First-principles data

[SevenNet-l3i5 (machine-learned potential)] Hg2SSe (space group I41/amd, #141), at 2 gigapascals (remark: without LO-TO splitting): highest phonon wavenumber at q = 0 (without LO–TO splitting) = 230 cm⁻¹